Computed values

According to DFT-r2SCAN, Y4Rh2InGe4 (space group C2/m, No. 12) has an imaginary dielectric function ε2 (interband only) at 3 eV of 15 and an imaginary dielectric function ε2 (interband only) at 5 eV of 8.5.

At the DFT-r2SCAN level, Sr3Cu2Zn4 (space group C2/m) shows an electric field gradient (EFG) Vzz at copper nuclei of 3.30 ×10²¹ V/m², a Cu-site field-gradient asymmetry parameter of 0.93, a modulus of the copper nuclear quadrupole coupling e²Qq/h of 17.6 MHz and a maximum copper nuclear quadrupole resonance (NQR) frequency of 9.98 MHz.

At the r2SCAN+rVV10 level, TlCuTeSe3 (space group Cmcm, No. 63) shows an electric field gradient (EFG) Vzz at thallium nuclei of 8.97 ×10²¹ V/m², a Tl-site field-gradient asymmetry parameter of 0.74, an electric field gradient (EFG) Vzz at copper nuclei of 0.80 ×10²¹ V/m², a Cu-site field-gradient asymmetry parameter of 0.94, a modulus of the copper nuclear quadrupole coupling e²Qq/h of 4.26 MHz and a maximum copper nuclear quadrupole resonance (NQR) frequency of 2.43 MHz.

According to r2SCAN+U+rVV10, C4H6MnO6 (space group P212121) has a formation energy per atom of -1.00 eV atom⁻¹.

At the r2SCAN+rVV10 level, C17H14FNO3 (space group P21) shows an energy spacing of the two uppermost valence bands of 0.00 eV.

According to DFT-r2SCAN, Ni2FeGa (space group P4/mmm, No. 123) has a plasma frequency of 5.29 eV, an rms Fermi velocity ⟨v_F²⟩^(1/2) of 5.74 ×10⁵ m/s, a ρ0λ product of 11.3 ×10⁻¹⁶ Ω m², an ωp,min of 5.25 eV, a maximum Drude plasma frequency of 5.31 eV and a resistivity × MFP along the best axis of 9.43 ×10⁻¹⁶ Ω m².

According to DFT-r2SCAN, Hf2TiAlN (space group P4/mmm) has a resistivity × MFP, worst axis of 39.8 ×10⁻¹⁶ Ω m².

According to DFT-r2SCAN, MgPd5In2 (space group I4/mmm, No. 139) (remark: elastically unstable) has a density of 9.97 g cm⁻³.

According to r2SCAN+U, C-type CrP3O9 has an elastic stiffness C44 of 56.1 GPa, an elastic stiffness C55 of 59.8 GPa, an elastic stiffness C66 of 71.6 GPa, an elastic stiffness C15 of -20.6 GPa, an elastic stiffness C25 of 0.0 GPa and an elastic stiffness C35 of 2.7 GPa.

According to DFT-r2SCAN, MgHfF6 (space group Fm-3m, No. 225) has a m*_DOS (electrons) of 1.2 mₑ, an electron effective density of states (Nc) at room temperature of 3.3e+19 cm^-3, an energy separation between the two lowest conduction bands of 0.05 eV, a mh* of 4.0 mₑ, a hole density-of-states effective mass of 18 mₑ and a VB effective density of states at room temperature of 1.9e+21 cm^-3.

At the r2SCAN+rVV10 level, Ta3WSeS7 (space group R3m) shows a normalized volume derivative of the magnetic moment, (V/M)(dM/dV) of 1.80 and a bulk modulus under hydrostatic loading of 39.2 GPa.

According to DFT-r2SCAN, Sc2Co5SnSi2 (space group P4/mbm, No. 127) has a 3d orbital population per Sc atom (occupied states) of 1.9, an occupied Sc 3d band center relative to the Fermi level of -2.23 eV, a 3d orbital population per Co atom (occupied states) of 8.0, an occupied Co 3d band center relative to the Fermi level of -2.00 eV, a 5s orbital population per Sn atom (occupied states) of 1.4 and an occupied Sn 5s band center relative to the Fermi level of -8.24 eV.

According to DFT-r2SCAN, Y3Ir2PdSn3 (space group P-62m, No. 189) has an electric field gradient (EFG) Vzz at yttrium nuclei of 5.50 ×10²¹ V/m², an Y-site field-gradient asymmetry parameter of 0.20, an electric field gradient (EFG) Vzz at palladium nuclei of 5.96 ×10²¹ V/m², a Pd-site field-gradient asymmetry parameter of 0.00, a modulus of the palladium nuclear quadrupole coupling e²Qq/h of 95.0 MHz and a maximum palladium nuclear quadrupole resonance (NQR) frequency of 28.5 MHz.

At the DFT-r2SCAN level, Hf6Co7Ga16 (space group Fm-3m, No. 225) shows an electronic density of states at the Fermi level N(EF) of 0.60 per eV per atom.

According to r2SCAN+U, KBe2VF8 (space group R-3, No. 148) has a V local moment of 1.55 μ_B.

According to DFT-r2SCAN, LiAuPo (space group F-43m, No. 216) has a formation energy per atom of -0.50 eV atom⁻¹.

According to r2SCAN+U, Na2MnU2(C2O4)6·4H2O (space group P-1, No. 2) has a hole effective mass mh* at 10° from [010] of 7.3 mₑ and a m* of holes at 10° from the normal to (100) of 43 mₑ.

According to r2SCAN+rVV10, SrAt3 (space group P2_1/m, No. 11) has an imaginary dielectric function ε2 (interband only) at 3 eV of 0.12 and an imaginary dielectric function ε2 (interband only) at 5 eV of 3.6.

At the DFT-r2SCAN level, SrMgCu2Ga2 (space group P-3m1) shows a plasma frequency of 5.38 eV, an rms Fermi velocity ⟨v_F²⟩^(1/2) of 7.90 ×10⁵ m/s, a ρ0λ product of 14.3 ×10⁻¹⁶ Ω m², an ωp,min of 1.73 eV, a maximum Drude plasma frequency of 6.47 eV and a resistivity × MFP along the best axis of 10.1 ×10⁻¹⁶ Ω m².

According to DFT-r2SCAN, La3Ga4Si2 (space group C2/m) has a formation energy per atom of -0.83 eV atom⁻¹.

According to DFT-r2SCAN, Gd3AgSnS7 (space group P6_3, No. 173) has a magnetisation μ0M of 0.31 T.

According to r2SCAN+rVV10, Cs2KTaPo4 (space group I-42m, No. 121) has a modulus of the potassium nuclear quadrupole coupling e²Qq/h of 3.04 MHz, a maximum potassium nuclear quadrupole resonance (NQR) frequency of 1.52 MHz, an electric field gradient (EFG) Vzz at tantalum nuclei of 0.121 ×10²¹ V/m², a Ta-site field-gradient asymmetry parameter of 0.00, a modulus of the tantalum nuclear quadrupole coupling e²Qq/h of 9.27 MHz and a maximum tantalum nuclear quadrupole resonance (NQR) frequency of 1.99 MHz.

According to DFT-r2SCAN, Au2NiAl (space group P4/mmm, No. 123) has a 5d orbital population per Au atom (occupied states) of 9.6, an occupied Au 5d band center relative to the Fermi level of -5.60 eV, a 3d orbital population per Ni atom (occupied states) of 8.9, an occupied Ni 3d band center relative to the Fermi level of -1.52 eV, a 3p orbital population per Al atom (occupied states) of 2.4 and an occupied Al 3p band center relative to the Fermi level of -4.90 eV.

According to r2SCAN+rVV10, CsYGeS3 (space group P2_1/m, No. 11) has a conduction-band effective mass along b of 0.18 mₑ, an effective mass of electrons at an angle of 17° to [10−1] of 7.5 mₑ and an effective mass of electrons at an angle of 2° to [101] of 21 mₑ.